{"compound": "tetragonal ordered Zr2.5Ti0.5In2", "space_group": "P4/mmm", "method": "r2SCAN", "mean net atomic charge of Zr from Bader analysis [e]": 0.61, "mean net atomic charge of Ti from Bader analysis [e]": 0.40, "mean net atomic charge of In from Bader analysis [e]": -0.87}
{"compound": "monoclinic CaPbSn2S4", "space_group": "P2/m", "method": "r²SCAN+rVV10", "E above hull [meV per atom]": 76, "cohesive energy Ec [eV per atom]": 4.04, "crystallographic density Dx [g/cm3]": 5.17, "ΔEf with SOC [eV per atom]": -0.941}
{"compound": "perovskite-type EuRh3B", "method": "r2SCAN", "slope of ln(magnetic moment) vs. ln(volume)": 0.57, "hydrostatic bulk modulus [GPa]": 171}
{"compound": "BaCaN", "space_group": "P3m1", "method": "r²SCAN+rVV10", "ρλ product along the least favorable axis [×10⁻¹⁶ Ω m²]": 225}
{"compound": "monoclinic Na6H5Cl", "space_group": "C2/m", "method": "r2SCAN", "energy offset between the first and second valence bands [eV]": 0.07}
{"compound": "monoclinic HgGaAlTe2Se2", "space_group": "C2", "method": "r²SCAN+rVV10", "energy offset between the first and second valence bands [eV]": 0.13}
{"compound": "orthorhombic ZnNiPdO4", "space_group": "Imma", "method": "r²SCAN+U", "single-crystal elastic constant C11 [GPa]": 238, "single-crystal elastic constant C12 [GPa]": 115, "single-crystal elastic constant C13 [GPa]": 142, "single-crystal elastic constant C22 [GPa]": 318, "single-crystal elastic constant C23 [GPa]": 146, "single-crystal elastic constant C33 [GPa]": 232}
{"compound": "K2Zn2Be2Si3O11", "space_group": "Imma", "method": "r2SCAN", "bulk-to-shear modulus ratio": 2.19, "P-wave velocity VP [km/s]": 7.25, "shear wave velocity [km/s]": 3.86, "average sound speed v_avg [km/s]": 4.32, "θD [K]": 559, "minimum phonon thermal conductivity [W/m-K]": 1.6}
{"compound": "orthorhombic InSn3Bi", "space_group": "Pnma", "method": "r²SCAN+rVV10", "mean atoms-in-molecules (AIM) basin volume for In [Å³]": 26.8, "mean atoms-in-molecules (AIM) basin volume for Sn [Å³]": 28.0, "mean atoms-in-molecules (AIM) basin volume for Bi [Å³]": 33.2}
{"compound": "tetragonal Sr2MnPt4Ga3", "space_group": "P-4m2", "method": "r2SCAN", "magnetic moment [Bohr magnetons per atom]": 0.0}
{"compound": "tetragonal Hf3RuCu2", "space_group": "P4/mmm", "method": "r2SCAN", "bulk modulus B [GPa]": 159}
{"compound": "tetragonal Ti2Fe2RuIrGa2", "space_group": "P-4m2", "method": "r2SCAN", "atomic volume [Å3/atom]": 13}
{"compound": "orthorhombic MnAlGe", "space_group": "Pnma", "method": "r2SCAN", "g(EF) [per eV per atom]": 0.37}
{"compound": "Zn7Ga", "space_group": "Fm-3m", "method": "r2SCAN", "theoretical band gap Eg [eV]": 0.0}
{"compound": "monoclinic RhPd5Pt4", "space_group": "C2/m", "method": "r2SCAN", "bulk modulus B [GPa]": 215}
{"compound": "Cs2ThW3O12", "space_group": "R-3m", "method": "r2SCAN", "energy offset between the first and second valence bands [eV]": 0.16}